SiCl₃ + CH₃Cl abstraction channel of the gas-phase SiCl₄ + CH₃ reaction by ωB97X-D3(BJ) -> reaction entropy at 298 K and 1 bar 27.2 J/(mol K), zero-point contribution to the reaction enthalpy 15.8 kJ/mol